DFT results

crystal, space group, system, theory, result
LaRuC₂, Cmcm, sheared by +1.5% between the [001] and [100] axes, r2SCAN, density of states within about 0.2 eV of the Fermi level 0.515 states/eV per atom; energy relative to the unstrained cell 1.142 meV/atom; shear stress 1.725 GPa
ZnSnCl6, R-3, -, r2SCAN, elastic constant C33 77.60 GPa; elastic constant C44 21.34 GPa; Poisson's ratio (Hill average) 0.256; longitudinal speed of sound in a polycrystal 4.048 km/s; transverse speed of sound in a polycrystal 2.320 km/s; elastic Debye temperature 269.4 K
BaCaTa₂O₆, P4/mmm, cell parameters taken from BaSrTa₂O₆, mBEEF, density of states within about 0.2 eV of the Fermi level 0.245 states/eV per atom
Zr4CoPt3Ge4, Pm, -, r2SCAN, volume 16.7 Å³/atom